DFT results

PBEsol predicts that the cesium magnesium chromium hydride Cs2MgCrH6 (space group P-3m1) has a largest on-site spin moment of 1.913 Bohr magnetons.

HISS predicts that the (111) surface of Tl2ReCl6 (space group Fm-3m) (5.6 Å film) (remark: not the ground state) has a largest on-site spin moment of 2.184 Bohr magnetons.

r²SCAN+rVV10 gives the titanium manganese oxide TiMn2O6 (space group P-31m) (remark: not the ground state) a largest on-site spin moment of 2.579 Bohr magnetons.

r²SCAN0 predicts that a W-for-Zn substitution (WZn) in ilmenite zinc tin trioxide (sublattice concentration 1/8) (remark: doubtful: the result may have an error that comes from the set-up or the analysis) has a largest on-site spin moment of 1.143 Bohr magnetons.

vdW-DF gives the neutral Hf self-interstitial (Hf_i) in lithium calcium hafnium fluoride Li2CaHfF8 (space group I-4) (24-atom host supercell) (remark: doubtful: differences from other cells or methods may come from unequal k-meshes, smearings or other settings) a largest on-site spin moment of 0.699 Bohr magnetons.

PBEsol predicts that MgVO3 (space group Cmcm) has a largest on-site spin moment of 0.754 Bohr magnetons.

HSE03 predicts that a (11-20) film of platinum iron oxide PtFeO2 (approximately 8 Å thick, indexed in the unit cell of the ordered structure) has a largest on-site spin moment of 3.817 Bohr magnetons.

r2SCAN predicts that Na2MnTeO6 (space group R3) has a largest on-site spin moment of 2.641 Bohr magnetons.